Calculated properties

cubic CaSc2O4 (Fd-3m) / CAM-B3LYP / calculated smallest direct gap 9.002 eV / G_Hill 57.77 GPa / Young's modulus (Voigt–Reuss–Hill average) 153.4 GPa / second-order elastic constant C11 193.2 GPa / second-order elastic constant C12 126.0 GPa / second-order elastic constant C44 83.05 GPa